First-principles data

Formula & Symmetry & Functional & Remark & Mean electron effective mass [m_e] \\
\hline
RbTlIn$_2$Cl$_4$ & P2/m & HSE12 & doubtful & 0.38 \\
Bi2Si3O9 & P63/m & rev-vdW-DF2 & - & 0.86 \\